| Crystal | Space group | System | Functional | Remark | Result |
|---|---|---|---|---|---|
| alpha-GeTe | - | magnesium-on-germanium substitution (Mg_Ge), 1 in 16 | r2SCAN | - | lattice constant a 4.194 Å; lattice constant c 10.98 Å; mean distance from the doped site to its 6 nearest neighbours 3.025 Å; change in volume per atom -0.488 % |
| Pd₄Au₃Al intermetallic | No. 139 | neutral gold vacancy (V_Au) (next to 4 Au and 8 Pd), 32-atom cell, from the pure elements | PBEsol | - | formation energy 1.59 eV |
| CaFeO2Cl | C2/m | (100) surface, 18.7 Å film | r2SCAN | not the ground state | calculated band gap 0.39 eV |
| FeCuO₃ (iron copper oxide) | No. 148 | (0001) slab, 4.5 Å film | PBEsol | not the ground state | work function 5.29 eV |
| LaPdSn | P-62m | (10-10) surface, 6.6 Å film | HSE06 | - | work function 2.71 eV |
| Ti₆TaSiC₄ | No. 187 | niobium-on-tantalum substitution (Nb_Ta), 1 in 4 | HSE06 | - | density of states within about 0.4 eV of the Fermi level 0.360 states/eV per atom |
| ordered InAs₀.₄Sb₀.₆ | No. 166 | (112̄0) slab, 8.2 Å film | PBEsol | - | mean distance to the nearest neighbour 2.790 Å; distance between the film's outermost nuclei 7.766 Å; shortest distance between two atoms 2.638 Å |
| Ba3Fe2SnO9 | P4/mmm | neutral Ba vacancy (site 1 of 2), 30-atom cell | r2SCAN-L | - | density of states within about 0.4 eV of the Fermi level 0.294 states/eV per atom; largest spin moment on one atom 2.820 μB |
| HfTi₄NbN₆ (hafnium titanium niobium nitride) | No. 99 | vanadium-on-hafnium substitution, 1 in 4 | PBEsol | - | substitution energy 1.24 eV |
| ordered Cd₀.₂Zn₀.₈O | No. 82 | (100) slab, 14.7 Å film | r2SCAN | - | surface energy 1.55 J/m2 |
| CsCdBiBr₆ (cesium cadmium bismuth bromide) | No. 149 | - | PET-OMAD-S (machine-learned potential) | - | formation energy -1.16 eV/atom |
| 2H delafossite CuAlO₂ | - | scandium-on-aluminum substitution (Sc_Al), 1 in 8 | r2SCAN | - | lattice constant a 2.895 Å; lattice constant c 11.30 Å; mean distance from the doped site to its 6 nearest neighbours 2.045 Å; change in volume per atom 3.584 % |
| KTlInTiCl₆ | No. 146 | - | PBEsol | - | volume 28.6 Å³/atom |
| Hf2TiPd2Ni2As4 | Pm | - | HSE06 | - | calculated band gap 0.00 eV |
| Ti3Nb2W2N7 | P3m1 | - | LDA | - | density of states within about 0.4 eV of the Fermi level 0.387 states/eV per atom |
| HfRhCuZn | F-43m | (110) surface, 8.7 Å film | MACE-MPA-0 (machine-learned potential) | - | surface energy 1.34 J/m2 |
| IrRh₂Pt intermetallic | No. 123 | (110) slab, 9.6 Å film | HSE06 | doubtful: it includes the strain energy of another functional's geometry | surface energy 2.75 J/m2 |
| NbW₃Mo₂ intermetallic | No. 123 | - | HISS | - | density of states within about 0.4 eV of the Fermi level 0.345 states/eV per atom |
| Mn₂CoAl intermetallic | No. 99 | (110) slab, 6.0 Å film | HSE06 | - | work function 4.38 eV |
| AuCu2Zn | I4/mmm | - | MS-B86bl | - | density of states within about 0.4 eV of the Fermi level 0.295 states/eV per atom |
| La₂ScFeO₆ (lanthanum scandium iron oxide) | No. 2 | neutral native oxygen interstitial (Oᵢ), 30-atom cell | r2SCAN | not the ground state | calculated gap between filled and empty levels 1.287 eV |
| SnBiSe (tin bismuth selenide) | No. 156 | - | rVV10 | - | volume 31.9 Å³/atom |
| delta-Pd₂Al₃ | No. 164 | silver-on-palladium substitution (Ag_Pd), 1 in 18 | SOGGA | - | substitution energy 1.69 eV |
| Ca2CdAsBi | Cmc21 | (100) surface, 6.7 Å film | HSE06 | - | electron affinity 3.69 eV |
| La₂Rh₃ZnP₄ (lanthanum rhodium zinc phosphide) | No. 115 | neutral rhodium vacancy (V_Rh) (5-fold site), 30-atom cell | MS-B86bl | - | density of states within about 0.4 eV of the Fermi level 0.347 states/eV per atom |
| Sr2NiPoO6 | C2/m | neutral O vacancy (5-fold site), 30-atom cell | r2SCAN | - | largest shift of a host atom 0.327 Å |
| ordered Mg₀.₇₅Cd₀.₂₅S₀.₇₅Se₀.₂₅ | No. 47 | - | HSE06 | - | calculated band gap 2.02 eV |
| Zr₆AuAg intermetallic | No. 139 | (100) slab, 4.5 Å film | PET-OMat-S (machine-learned potential) | - | surface energy 1.36 J/m2 |
| Rb₃IrO₄ (rubidium iridium oxide) | No. 139 | - | SevenNet-0 (machine-learned potential) | - | formation energy -1.21 eV/atom |
| V₃Mo₃Si₂ (vanadium molybdenum silicide) | No. 155 | (101̄0) slab, 3.9 Å film | r2SCAN | - | mean distance to the nearest neighbour 2.411 Å; distance between the film's outermost nuclei 2.401 Å; shortest distance between two atoms 2.306 Å |
| K₂NiBr₅ (potassium nickel bromide) | No. 107 | selenium-on-bromine substitution (Se_Br) (5-fold site), 1 in 20 | r2SCAN | - | lattice constant a 7.528 Å; lattice constant c 9.239 Å; mean distance from the doped site to its nearest neighbour 2.350 Å; change in volume per atom 1.302 % |
| Pd₆NiAg₂Sn₃ intermetallic | No. 12 | - | vdW-DF-C09 | doubtful: the average over energy may be far from the value at the Fermi level itself, and can even change the other way | density of states within about 0.4 eV of the Fermi level 0.438 states/eV per atom |